DFT results

formula	symmetry	experiment	method	remark	net magnetization [μ_B/atom]
Mg2Ta2O7	P21/c	-	r²SCAN	-	0.00
TlCrS2	R3m	TlCrS2 (phase not stated): saturation moment per atom = 0.497 μB (powder, 3 K)	r²SCAN	the magnetic order is undecided	0.75
vacancy-ordered double perovskite cesium hexachlorotungstate(IV)	Fm-3m	-	r²SCAN	the magnetic order is undecided	0.00
half-Heusler PdYSb	F-43m	-	r2SCAN+rVV10	-	0.00
ScNi4Ag3O12	Im-3	-	r²SCAN	-	0.20
Sr3Pd4As4	Pmmm	-	r2SCAN+rVV10	-	0.00
Pd3Ge	I4/mcm	-	r²SCAN	-	0.00
V2CaO5	Pmmn	-	r²SCAN	-	0.00